Simulation summary

monoclinic HfO2 (P21/c), La on Hf's site next to W on Hf's site, charge -1, spin 1, about C1 symmetry, nucleus: Hf with 7 O at 1.98 to 2.35 Å, 3.46 Å from the atom with the most spin by PBEsol on HSE06 geometries (remark: hardly checked against measurements for such a metal; the isotropic part lacks core polarization) → A_iso(¹⁷⁷Hf) 5.31 MHz, dipolar ¹⁷⁷Hf hyperfine coupling constant T (A∥ = a_iso + 2T) 0.54 MHz